Relaxed structures from a DFT study of Al(Me-amd)Cl adsorbed on Al-terminated Ni2Al3(10-11)

They can include metastable forms and reference structures, such as a clean host or a free molecule. Learned potentials proposed many of the starting structures, and made any amorphous part.

A slab (Al61C4ClH9N2Ni30), relaxed in rev-vdW-DF2 with the first 50 atoms held:
107
Lattice="11.7163 0 0 -5.5533 10.3166 0 0 0 25" pbc="T T F"
Al 5.361 1.13 6
Al 1.908 3.193 6
Al -1.546 5.256 6
Al 6.716 7.32 6
Al 3.262 9.383 6
Al 2.685 0.572 6.107
Al 8.154 1.882 6.054
Al -0.769 2.635 6.107
Al 4.7 3.946 6.054
Al 7.493 4.698 6.107
Al 1.246 6.009 6.054
Al 4.039 6.762 6.107
Al -2.208 8.072 6.054
Al 0.585 8.825 6.107
Al 6.055 10.136 6.054
Ni 9.837 0.777 7.418
Ni 6.383 2.841 7.418
Ni 2.929 4.904 7.418
Ni -0.524 6.967 7.418
Ni -3.978 9.031 7.418
Ni 7.162 0.221 7.528
Ni 3.708 2.284 7.528
Ni 0.254 4.348 7.528
Ni -3.2 6.411 7.528
Ni 5.063 8.474 7.528
Al 2.598 0.427 8.839
Al -0.856 2.49 8.839
Al 7.407 4.553 8.839
Al 3.953 6.617 8.839
Al 0.499 8.68 8.839
Al 5.391 1.179 8.892
Al 8.184 1.932 8.946
Al 1.937 3.243 8.892
Al 4.73 3.995 8.946
Al -1.517 5.306 8.892
Al 1.276 6.059 8.946
Al 6.746 7.369 8.892
Al -2.178 8.122 8.946
Al 3.292 9.433 8.892
Al 6.085 10.185 8.946
Ni 7.074 0.074 10.257
Ni 3.62 2.138 10.257
Ni 0.166 4.201 10.257
Ni -3.287 6.264 10.257
Ni 4.975 8.328 10.257
Ni 0.945 1.582 10.366
Ni 9.207 3.645 10.366
Ni 5.753 5.708 10.366
Ni 2.299 7.771 10.366
Ni -1.155 9.835 10.366
Al 8.096 1.82 11.641
Al 1.219 5.928 11.641
Al -2.25 7.986 11.64
Al 5.999 10.057 11.64
Al 2.619 0.462 11.71
Al 5.427 1.212 11.748
Al -0.87 2.509 11.705
Al 1.948 3.29 11.748
Al 4.64 3.844 11.679
Al 6.778 7.424 11.747
Al 0.522 8.677 11.705
Al 7.443 4.597 11.761
Al -1.469 5.34 11.768
Al 3.974 6.669 11.761
Al 3.299 9.491 11.768
Ni 5.65 5.535 13.125
Ni 0.828 1.416 13.168
Ni 6.406 2.909 13.235
Ni 2.978 4.956 13.235
Ni -3.913 9.139 13.212
Ni -1.245 9.654 13.168
Ni 9.891 0.868 13.264
Ni 9.039 3.452 13.296
Ni -0.47 7.057 13.264
Ni 2.209 7.532 13.295
Al 5.282 1.147 14.428
Al 7.928 1.5 14.378
Al -0.702 2.781 14.429
Al 1.961 3.132 14.428
Al 1.016 5.628 14.378
Al 6.742 7.363 14.411
Al -2.34 7.886 14.443
Al 0.682 8.954 14.429
Al 5.953 9.93 14.443
Al 2.697 0.593 14.485
Al -1.714 5.314 14.452
Al 3.392 9.263 14.452
Al 4.586 3.755 14.588
Al 7.322 4.646 14.67
Al 4.075 6.587 14.67
C 5.01 4.465 16.462
N 6.549 4.678 16.514
N 4.469 5.921 16.513
Al 6.283 6.594 16.771
H 7.261 2.792 17.252
H 2.473 5.653 17.255
H 8.374 4.175 17.423
H 3.16 7.29 17.421
H 4.925 2.604 17.546
H 3.412 3.504 17.543
C 7.316 3.871 17.483
C 3.397 6.216 17.484
C 4.504 3.618 17.615
H 6.984 4.028 18.52
H 3.693 6.001 18.52
H 4.743 4.023 18.613
Cl 6.688 7.271 18.767

A slab (Al61C4ClH9N2Ni30), relaxed in rev-vdW-DF2 with the first 50 atoms held:
107
Lattice="11.7163 0 0 -5.5533 10.3166 0 0 0 25" pbc="T T F"
Al 5.361 1.13 6
Al 1.908 3.193 6
Al -1.546 5.256 6
Al 6.716 7.32 6
Al 3.262 9.383 6
Al 2.685 0.572 6.107
Al 8.154 1.882 6.054
Al -0.769 2.635 6.107
Al 4.7 3.946 6.054
Al 7.493 4.698 6.107
Al 1.246 6.009 6.054
Al 4.039 6.762 6.107
Al -2.208 8.072 6.054
Al 0.585 8.825 6.107
Al 6.055 10.136 6.054
Ni 9.837 0.777 7.418
Ni 6.383 2.841 7.418
Ni 2.929 4.904 7.418
Ni -0.524 6.967 7.418
Ni -3.978 9.031 7.418
Ni 7.162 0.221 7.528
Ni 3.708 2.284 7.528
Ni 0.254 4.348 7.528
Ni -3.2 6.411 7.528
Ni 5.063 8.474 7.528
Al 2.598 0.427 8.839
Al -0.856 2.49 8.839
Al 7.407 4.553 8.839
Al 3.953 6.617 8.839
Al 0.499 8.68 8.839
Al 5.391 1.179 8.892
Al 8.184 1.932 8.946
Al 1.937 3.243 8.892
Al 4.73 3.995 8.946
Al -1.517 5.306 8.892
Al 1.276 6.059 8.946
Al 6.746 7.369 8.892
Al -2.178 8.122 8.946
Al 3.292 9.433 8.892
Al 6.085 10.185 8.946
Ni 7.074 0.074 10.257
Ni 3.62 2.138 10.257
Ni 0.166 4.201 10.257
Ni -3.287 6.264 10.257
Ni 4.975 8.328 10.257
Ni 0.945 1.582 10.366
Ni 9.207 3.645 10.366
Ni 5.753 5.708 10.366
Ni 2.299 7.771 10.366
Ni -1.155 9.835 10.366
Al 8.088 1.815 11.623
Al 1.217 5.926 11.633
Al 6.01 10.049 11.641
Al 2.621 0.463 11.747
Al -0.835 2.51 11.692
Al 1.953 3.292 11.748
Al 4.64 3.844 11.685
Al 7.436 4.594 11.747
Al -1.468 5.356 11.743
Al 3.971 6.656 11.739
Al -2.268 7.996 11.652
Al 0.508 8.702 11.703
Al 5.421 1.21 11.759
Al 6.763 7.403 11.806
Al 3.306 9.493 11.754
Ni 5.667 5.556 13.144
Ni 9.877 0.895 13.224
Ni 0.839 1.386 13.195
Ni 6.377 2.927 13.238
Ni 9.133 3.45 13.152
Ni 3.007 4.951 13.242
Ni -0.45 7.065 13.247
Ni 2.172 7.598 13.202
Ni -1.277 9.654 13.213
Ni -3.951 9.084 13.296
Al 5.188 1.245 14.438
Al 7.936 1.594 14.373
Al -0.678 2.728 14.435
Al 2.062 3.097 14.413
Al -1.542 5.249 14.429
Al 1.094 5.675 14.373
Al -2.377 7.765 14.415
Al 0.636 8.974 14.443
Al 3.272 9.374 14.436
Al 5.848 9.843 14.385
Al 7.578 4.587 14.539
Al 3.976 6.755 14.545
Al 2.641 0.514 14.553
Al 6.683 7.232 14.63
Al 4.708 3.997 14.73
C 4.6 6.335 16.455
N 6.05 6.885 16.517
N 4.823 4.804 16.554
Al 6.739 5.092 16.851
H 5.757 8.885 17.23
H 2.952 4.102 17.347
H -4.319 8.214 17.422
H 4.344 3.014 17.545
H 2.702 6.449 17.476
H 3.604 7.965 17.453
C 6.325 7.969 17.477
C 4.034 4.069 17.568
C 3.713 6.876 17.561
H 6.102 7.681 18.515
H 4.205 4.447 18.586
H 4.083 6.669 18.58
Cl 7.333 4.785 18.892

A slab (Al61C4ClH9N2Ni30), relaxed in rev-vdW-DF2 with the first 50 atoms held:
107
Lattice="11.7163 0 0 -5.5533 10.3166 0 0 0 25" pbc="T T F"
Al 5.361 1.13 6
Al 1.908 3.193 6
Al -1.546 5.256 6
Al 6.716 7.32 6
Al 3.262 9.383 6
Al 2.685 0.572 6.107
Al 8.154 1.882 6.054
Al -0.769 2.635 6.107
Al 4.7 3.946 6.054
Al 7.493 4.698 6.107
Al 1.246 6.009 6.054
Al 4.039 6.762 6.107
Al -2.208 8.072 6.054
Al 0.585 8.825 6.107
Al 6.055 10.136 6.054
Ni 9.837 0.777 7.418
Ni 6.383 2.841 7.418
Ni 2.929 4.904 7.418
Ni -0.524 6.967 7.418
Ni -3.978 9.031 7.418
Ni 7.162 0.221 7.528
Ni 3.708 2.284 7.528
Ni 0.254 4.348 7.528
Ni -3.2 6.411 7.528
Ni 5.063 8.474 7.528
Al 2.598 0.427 8.839
Al -0.856 2.49 8.839
Al 7.407 4.553 8.839
Al 3.953 6.617 8.839
Al 0.499 8.68 8.839
Al 5.391 1.179 8.892
Al 8.184 1.932 8.946
Al 1.937 3.243 8.892
Al 4.73 3.995 8.946
Al -1.517 5.306 8.892
Al 1.276 6.059 8.946
Al 6.746 7.369 8.892
Al -2.178 8.122 8.946
Al 3.292 9.433 8.892
Al 6.085 10.185 8.946
Ni 7.074 0.074 10.257
Ni 3.62 2.138 10.257
Ni 0.166 4.201 10.257
Ni -3.287 6.264 10.257
Ni 4.975 8.328 10.257
Ni 0.945 1.582 10.366
Ni 9.207 3.645 10.366
Ni 5.753 5.708 10.366
Ni 2.299 7.771 10.366
Ni -1.155 9.835 10.366
Al 4.657 3.863 11.617
Al 1.2 5.926 11.63
Al 2.595 0.429 11.72
Al 5.394 1.224 11.747
Al 8.089 1.759 11.692
Al -0.827 2.507 11.722
Al 7.397 4.571 11.683
Al 3.957 6.633 11.683
Al -2.267 7.977 11.673
Al 0.519 8.727 11.737
Al 6.017 10.057 11.653
Al 1.976 3.276 11.765
Al -1.485 5.344 11.771
Al 6.761 7.401 11.844
Al 3.343 9.47 11.754
Ni 9.1 3.508 13.027
Ni 6.44 2.877 13.216
Ni 3.006 5.002 13.227
Ni 5.617 5.526 13.187
Ni -0.471 7.025 13.222
Ni 2.179 7.608 13.179
Ni -1.255 9.644 13.22
Ni 9.863 0.889 13.281
Ni 0.83 1.389 13.266
Ni -3.921 9.104 13.307
Al 4.501 3.548 14.326
Al 5.579 1.012 14.426
Al 7.427 4.641 14.443
Al 1.089 5.725 14.377
Al 4.068 6.92 14.406
Al 3.07 9.522 14.42
Al 5.823 9.819 14.401
Al 2.802 0.703 14.457
Al -0.798 2.667 14.535
Al 1.858 3.219 14.455
Al -1.596 5.191 14.53
Al -2.316 7.807 14.493
Al 6.668 7.297 14.643
Al 0.547 8.731 14.559
Al 8.188 1.96 14.697
N -1.546 3.722 16.04
C 8.794 3.174 16.355
N 7.806 4.352 16.39
Al 8.276 6.256 16.452
H 6.145 3.104 16.916
H 0.192 4.561 16.889
H 5.85 4.866 17.011
C -0.733 4.072 17.231
C 6.595 4.074 17.197
H 9.578 1.594 17.588
C 8.808 2.378 17.658
H 7.851 1.862 17.817
H -0.444 3.184 17.814
H -1.265 4.774 17.892
H 6.817 4.063 18.275
Cl -2.959 6.934 18.438
H 9.021 2.987 18.553

A slab (Al61C4ClH9N2Ni30), relaxed in rev-vdW-DF2 with the first 50 atoms held:
107
Lattice="11.7163 0 0 -5.5533 10.3166 0 0 0 25" pbc="T T F"
Al 5.361 1.13 6
Al 1.908 3.193 6
Al -1.546 5.256 6
Al 6.716 7.32 6
Al 3.262 9.383 6
Al 2.685 0.572 6.107
Al 8.154 1.882 6.054
Al -0.769 2.635 6.107
Al 4.7 3.946 6.054
Al 7.493 4.698 6.107
Al 1.246 6.009 6.054
Al 4.039 6.762 6.107
Al -2.208 8.072 6.054
Al 0.585 8.825 6.107
Al 6.055 10.136 6.054
Ni 9.837 0.777 7.418
Ni 6.383 2.841 7.418
Ni 2.929 4.904 7.418
Ni -0.524 6.967 7.418
Ni -3.978 9.031 7.418
Ni 7.162 0.221 7.528
Ni 3.708 2.284 7.528
Ni 0.254 4.348 7.528
Ni -3.2 6.411 7.528
Ni 5.063 8.474 7.528
Al 2.598 0.427 8.839
Al -0.856 2.49 8.839
Al 7.407 4.553 8.839
Al 3.953 6.617 8.839
Al 0.499 8.68 8.839
Al 5.391 1.179 8.892
Al 8.184 1.932 8.946
Al 1.937 3.243 8.892
Al 4.73 3.995 8.946
Al -1.517 5.306 8.892
Al 1.276 6.059 8.946
Al 6.746 7.369 8.892
Al -2.178 8.122 8.946
Al 3.292 9.433 8.892
Al 6.085 10.185 8.946
Ni 7.074 0.074 10.257
Ni 3.62 2.138 10.257
Ni 0.166 4.201 10.257
Ni -3.287 6.264 10.257
Ni 4.975 8.328 10.257
Ni 0.945 1.582 10.366
Ni 9.207 3.645 10.366
Ni 5.753 5.708 10.366
Ni 2.299 7.771 10.366
Ni -1.155 9.835 10.366
Al 1.187 5.912 11.633
Al -2.277 8 11.627
Al 2.607 0.431 11.677
Al 8.114 1.767 11.699
Al 1.985 3.287 11.744
Al 4.676 3.871 11.661
Al 7.415 4.564 11.734
Al -1.514 5.358 11.746
Al 3.984 6.654 11.728
Al 0.496 8.701 11.685
Al 3.327 9.468 11.748
Al 6.003 10.042 11.65
Al 5.415 1.228 11.778
Al -0.839 2.547 11.755
Al 6.771 7.407 11.805
Ni 0.869 1.468 13.126
Ni 2.172 7.592 13.12
Ni 9.909 0.817 13.158
Ni 9.102 3.457 13.202
Ni -0.509 7.05 13.228
Ni -1.255 9.644 13.167
Ni 6.491 2.893 13.341
Ni 2.975 4.963 13.251
Ni 5.62 5.565 13.294
Ni -3.929 9.145 13.257
Al 2.793 0.719 14.377
Al 1.815 3.224 14.445
Al 4.517 3.587 14.413
Al -1.503 5.198 14.43
Al 1.089 5.799 14.409
Al -2.417 7.774 14.391
Al 0.611 8.836 14.438
Al 5.472 1.046 14.476
Al 7.55 4.818 14.485
Al 3.923 6.72 14.504
Al 3.245 9.385 14.46
Al 6.062 10.152 14.503
Al 6.632 7.426 14.563
Al 8.177 1.702 14.7
Al -0.816 2.589 14.679
N 4.03 8.101 15.879
C 5.472 8.299 16.213
N 5.733 9.804 16.381
Al 9.949 1.001 16.614
H 2.08 7.978 16.706
H -3.931 9.53 16.943
C 3.123 8.011 17.061
H 0.973 0.859 17.177
H 5.572 6.443 17.313
C -4.822 10.103 17.256
C 5.872 7.495 17.451
H 3.311 7.1 17.649
H 6.96 7.494 17.601
H 3.226 8.889 17.718
H -5.04 9.883 18.312
H 5.401 7.868 18.377
Cl 9.598 1.082 18.75
